Calculated properties

We ran rev-vdW-DF2 on the reaction MoF6* + H* → MoF5* + HF* on Si-terminated tetragonal MoSi2(112) precovered with 7.3 H per nm² (periodic surface cell of 1.24 square nanometres) (remark: a lower path, on which other bonds change too, may exist) and found that its Mo-F separation at the saddle point for the dissociating bond is 3.65 Å, its dTS(F-H), forming bond is 1.14 Å, its TS imaginary mode frequency with a frozen slab (absolute value) is 680 cm⁻¹, its transition-state net Bader charge of the adsorbate is -1.12 e and its ΔZPE‡ (forward) is -0.11 eV. When N at an interstitial site in HfZrO₄ (Pc, no. 7) (polar orthorhombic, layer-by-layer Hf/Zr ordering on (001), defect charge 0, total spin 1/2, defect point group ≈ C1) is calculated with PBEsol on HSE06 geometries, the spin population summed over all Hf atoms is 0.02 electrons, the spin population summed over all N atoms is 0.62 electrons, the spin population summed over all O atoms is 0.35 electrons and the spin population summed over all Zr atoms is 0.01 electrons.